{"compound": "Ca2Cu4ZnGe3", "space_group": "P-4m2", "system": "neutral Zn-on-Ca antisite, 30-atom cell", "method": "r2SCAN", "density of states N(E) averaged over approximately E_F ± 0.4 eV [states/eV per atom]": 0.361}
{"compound": "Ag8PdZnAl2", "space_group": "Cm", "system": "close pair", "method": "PET-OMAD-S (machine-learned potential)", "E(pair) − E(isolated defects) [eV]": 0.032}
{"compound": "Fe2Co3Ni4", "space_group": "C2/m", "system": "(100) surface, 10.0 Å film", "method": "HSE06", "remark": "doubtful: it includes the strain energy of another functional's geometry", "surface energy γ [J/m²]": 2.03}
{"compound": "AuAsTe", "space_group": "P-1", "system": "(001) face, 12.1 Å film", "method": "HSE06", "theoretical bandgap energy [eV]": 0.00}
{"compound": "Li3NbO4", "space_group": "I4/mmm", "system": "(100) surface, 10.2 Å film", "method": "r2SCAN", "surface energy γ [J/m²]": 0.64}
{"compound": "MgMnAu2", "system": "(110) slab, about 9 Å thick, with Al for the outermost Mg", "method": "r2SCAN", "electron work function [eV]": 4.53}
{"compound": "Mg2ZnCdTe4", "space_group": "I-4", "method": "r2SCAN+D3(BJ)", "remark": "doubtful: it includes the strain energy of another functional's geometry", "formation energy referenced to the I-42d phases of MgZnTe2 and MgCdTe2 [meV atom⁻¹]": 2.024}
{"compound": "Ir3Ni7", "space_group": "C2/m", "method": "SevenNet-l3i5 (machine-learned potential)", "ΔH_f [eV/atom]": 0.03}
{"compound": "SbAsO3", "space_group": "P2_1/c", "system": "free-standing 2D crystal, 3 layers", "method": "HSE06+D3", "ionisation energy [eV]": 6.50}
{"compound": "Ti5Al2C3", "space_group": "R-3m", "system": "point defect Ge_Al, 1 in 8", "method": "PBEsol", "substitution energy E_sub [eV]": -0.72}
{"compound": "FePt2Zn", "space_group": "P4/mmm", "system": "point defect Mn_Fe, 1 in 8", "method": "r2SCAN", "substitution energy E_sub [eV]": -0.64}
{"compound": "Sc2FeAl4Ge2", "space_group": "I4/mmm", "system": "(001) face, 9.4 Å film", "method": "r2SCAN", "surface energy γ [J/m²]": 0.86}
{"compound": "CuInTe2", "space_group": "Pmn2_1", "system": "(100) face, 4.4 Å film", "method": "r2SCAN", "surface energy γ [J/m²]": 0.26}
{"compound": "TiV5", "space_group": "Cmmm", "system": "(100) face, 8.6 Å film", "method": "LDA", "remark": "doubtful: it includes the strain energy of another functional's geometry", "surface energy γ [J/m²]": 2.45}
{"compound": "bct In", "system": "point defect Ga_In, 1 in 32", "method": "LDA", "remark": "doubtful: it includes the strain energy of another functional's geometry", "substitution energy E_sub [eV]": 0.18}
{"compound": "Rh3Ni", "space_group": "I4/mmm", "system": "(100) face, 7.4 Å film", "method": "HSE06", "density of states N(E) averaged over approximately E_F ± 0.2 eV [states/eV per atom]": 0.567, "spin polarization near E_F [%]": -24.97, "maximum atom-resolved spin moment [Bohr magnetons]": 1.420}
{"compound": "Hf5In3", "space_group": "P4/mmm", "system": "(110) face, 10.9 Å film", "method": "PBEsol", "density of states N(E) averaged over approximately E_F ± 0.2 eV [states/eV per atom]": 1.026}
{"compound": "Hf3SiC", "space_group": "Cmcm", "system": "(110) face, 9.7 Å film", "method": "PBEsol", "density of states N(E) averaged over approximately E_F ± 0.2 eV [states/eV per atom]": 0.658}
{"compound": "HgZn4SeTe4", "space_group": "Cm", "system": "(010) surface, 6.4 Å film", "method": "r2SCAN", "surface energy γ [J/m²]": 0.29}
{"compound": "Zr5VRu4", "space_group": "P4/mmm", "system": "(110) face, 9.1 Å film", "method": "HSE06", "density of states N(E) averaged over approximately E_F ± 0.2 eV [states/eV per atom]": 0.492, "spin polarization near E_F [%]": 3.76, "maximum atom-resolved spin moment [Bohr magnetons]": 2.785}
{"compound": "stannite Cu2HgSnS4", "system": "point defect Ag_Hg, 1 in 4", "method": "PBEsol", "substitution energy E_sub [eV]": 0.17}
{"compound": "MoCoNi", "space_group": "P3m1", "method": "MACE-MPA-0 (machine-learned potential)", "lowest optical phonon frequency at Γ (imaginary shown as negative) [1/cm]": 66.30}
{"compound": "Mg3PdAl3SnGe", "space_group": "P-6", "method": "TPSS", "theoretical bandgap energy [eV]": 0.00}
{"compound": "Co2WSi2", "space_group": "I4/mmm", "system": "(100) face, 5.3 Å film", "method": "HSE12s", "electron work function [eV]": 5.04}